DFT results

1. initially bare monoclinic HfO2(-111), after replacing 10.7 O per nm² by 2 F each, 1.31 nm² cell: r2SCAN+rVV10 (remark: a rebuilt layer, which a real surface needn't reach) initial-state mean Bader charge of the surface hafnium atoms that go on to bond 1 added F 2.73 e, Q_Bader (mean, after modification) of surface Hf bonded to 1 added F 2.75 e, pre-modification average Hf–O back-bond distance (bonds that remain unbroken) at surface Hf sites that bind 1 added F 2.146 angstrom, mean Hf–O back-bond length after modification, intact back bonds of surface Hf bonded to 1 added F 2.128 angstrom
2. initially bare bixbyite In2O3(111), after adsorbing 13.5 H per nm², 1.78 nm² cell: r2SCAN+rVV10 (remark: a rebuilt layer, which a real surface needn't reach; electrons probably enter the slab's conduction band, so it's sensitive to the cell and method) initial-state mean Bader charge of the surface oxygen atoms that go on to bond 1 added H -1.26 e, Q_Bader (mean, after modification) of surface O bonded to 1 added H -1.27 e, pre-modification average O–In back-bond distance (bonds that remain unbroken) at surface O sites that bind 1 added H 2.174 angstrom, mean O–In back-bond length after modification, intact back bonds of surface O bonded to 1 added H 2.258 angstrom
3. a rearranged form of amorphous InGaZnO4 with OH, after replacing 3.4 OH per nm² by Cl, 1.16 nm² cell: r2SCAN+rVV10 (remark: a rebuilt layer, which a real surface needn't reach; one patch of a glass that a learned potential made) initial-state mean Bader charge of the surface indium atoms that go on to bond 1 added Cl 1.98 e, Q_Bader (mean, after modification) of surface In bonded to 1 added Cl 1.93 e, pre-modification average In–O back-bond distance (bonds that remain unbroken) at surface In sites that bind 1 added Cl 2.201 angstrom, mean In–O back-bond length after modification, intact back bonds of surface In bonded to 1 added Cl 2.135 angstrom
4. AlN(10-10), with one OH on each top Al and one H on each top N, after adsorbing 8.6 HCl per nm², lateral cell area of 0.93 nm²: r2SCAN+rVV10 (remark: a rebuilt layer, which a real surface needn't reach; the starting surface has a lower form) initial-state mean Bader charge of the surface aluminum atoms that go on to bond 1 added Cl 2.52 e, Q_Bader (mean, after modification) of surface Al bonded to 1 added Cl 2.50 e, pre-modification average Al–N back-bond distance (bonds that remain unbroken) at surface Al sites that bind 1 added Cl 1.892 angstrom, mean Al–N back-bond length after modification, intact back bonds of surface Al bonded to 1 added Cl 1.888 angstrom
5. hydroxylated MgO(111), with 13.1 bridging OH per nm², after adsorbing 6.6 HF per nm², 0.92 nm² cell: r2SCAN+rVV10 (remark: a rebuilt layer, which a real surface needn't reach) mean Bader charge of lifted surface O bonded to 1 H from the added atoms, before modification -1.43 e, mean net Bader charge after modification, lifted surface O atoms bonded to 1 added H atoms -1.24 e
6. fluorinated α-Al2O3(0001), with 15.3 bridging F per nm², after replacing 4.4 O per nm² by 2 F each, 1.37 nm² cell: r2SCAN+rVV10 (remark: a rebuilt layer, which a real surface needn't reach) mean Bader charge of lifted surface Al bonded to 2 F from the added atoms, before modification 2.62 e, mean net Bader charge after modification, lifted surface Al atoms bonded to 2 added F atoms 2.64 e, mean length of the intact back bonds to F before the modification (lifted surface Al bonded to 2 F of the added atoms) 1.757 Å, mean length of the intact back bonds to F after the modification (lifted surface Al bonded to 2 F of the added atoms) 1.791 Å
7. 4.5 HCl/nm² adsorbed on hydroxylated monoclinic ZrO2(-111) with an initial bridging-OH coverage of 4.5 nm⁻², lateral cell area of 1.33 nm²: r2SCAN+rVV10 (remark: a rebuilt layer, which a real surface needn't reach) initial-state mean Bader charge of the surface oxygen atoms that go on to bond 1 added H -1.28 e, Q_Bader (mean, after modification) of surface O bonded to 1 added H -1.29 e, pre-modification average O–Zr back-bond distance (bonds that remain unbroken) at surface O sites that bind 1 added H 2.139 angstrom, mean O–Zr back-bond length after modification, intact back bonds of surface O bonded to 1 added H 2.275 angstrom
8. initially unpassivated, dimerized silicon (100) in the buckled p(2×2) structure, after adsorbing 16.9 fluorine atoms per nm², lateral cell area of 1.18 nm²: r2SCAN+rVV10 (remark: a rebuilt layer, which a real surface needn't reach) initial-state mean Bader charge of the surface silicon atoms that go on to bond 2 added F -0.01 e, Q_Bader (mean, after modification) of surface Si bonded to 2 added F 1.54 e, initial mean bond distance to back-bonded Si neighbours, intact bonds, for surface Si that takes up 2 added F 2.358 angstrom, mean bond distance from surface Si carrying 2 added F to its back-bonded Si neighbours, intact bonds, after modification 2.327 angstrom
9. initially bare Al(111), after adsorbing 3.6 N per nm², 0.83 nm² cell: r2SCAN+rVV10 (remark: a rebuilt layer, which a real surface needn't reach) initial-state mean Bader charge of the surface aluminum atoms that go on to bond 1 added N 0.01 e, Q_Bader (mean, after modification) of surface Al bonded to 1 added N 0.94 e, initial mean bond distance to back-bonded Al neighbours, intact bonds, for surface Al that takes up 1 added N 2.833 angstrom, mean bond distance from surface Al carrying 1 added N to its back-bonded Al neighbours, intact bonds, after modification 2.881 angstrom
10. initially unpassivated InP(110) with chlorine adsorbed to an areal density of 5.4 atoms/nm², lateral cell area of 1.47 nm²: r2SCAN+rVV10 (remark: a rebuilt layer, which a real surface needn't reach) initial-state mean Bader charge of the surface indium atoms that go on to bond 1 added Cl 0.90 e, Q_Bader (mean, after modification) of surface In bonded to 1 added Cl 1.13 e, pre-modification average In–P back-bond distance (bonds that remain unbroken) at surface In sites that bind 1 added Cl 2.533 angstrom, mean In–P back-bond length after modification, intact back bonds of surface In bonded to 1 added Cl 2.560 angstrom
11. hydroxylated α-cristobalite SiO2(101) with 4.9 single silanols per nm², after adsorption of 1.2 HF per nm², lateral cell area of 1.63 nm²: r2SCAN+rVV10 initial-state mean Bader charge of the surface silicon atoms that go on to bond 1 added F 3.35 e, Q_Bader (mean, after modification) of surface Si bonded to 1 added F 3.37 e, pre-modification average Si–O back-bond distance (bonds that remain unbroken) at surface Si sites that bind 1 added F 1.617 angstrom, mean Si–O back-bond length after modification, intact back bonds of surface Si bonded to 1 added F 1.605 angstrom
12. restructured β-Ga2O3(010) surface, fluorinated with terminal and bridge-bonded F, onto which 4.4 HF per nm² have been adsorbed, lateral cell area of 1.37 nm²: r2SCAN+rVV10 (remark: a rebuilt layer, which a real surface needn't reach) initial-state mean Bader charge of the surface gallium atoms that go on to bond 1 added F 2.07 e, Q_Bader (mean, after modification) of surface Ga bonded to 1 added F 2.12 e, avg. length of intact Ga–F/Ga–O back bonds, before modification, surface Ga binding 1 added F 1.950 angstrom, average length of intact back bonds to F and O after modification, for surface Ga bonded to 1 added F 1.952 angstrom